Calculations on Cu₂InScO₄ [P-3m1, No. 164] with DFT (LDA) yield a theoretical electronic band gap of 0.79 eV.
With DFT-HSE06, we obtain for a (100)-oriented Mg₅S₄Te surface [I-4m2, No. 119] (8.3 Å thick film) a theoretical electronic band gap of 2.75 eV.